Formula; System; Theory; Remark; Initial-state Ga 1s binding-energy shift (relative to its element's mean in the defect-free film) [eV]; Initial-state Ga 1s binding-energy shift (relative to the same atom without the defect) [eV]
amorphous InGaZnO4 quenched at 270 K/ps; "Ga atom (bonded to 4 O; 3.49 Å from the defect) at an O vacancy (charge +2; the missing O was bonded to 2 In and 2 Zn; nearest metals In at 2.4 Å, Zn at 2.4 Å, In at 2.4 Å, Zn at 2.5 Å and Zn at 3.2 Å)"; r²SCAN; "not checked against measurements; a learned potential made the glass; without the cell's charged background, about 0.2 eV higher per unit of positive charge; with the core hole its sign may differ"; -0.12; 0.15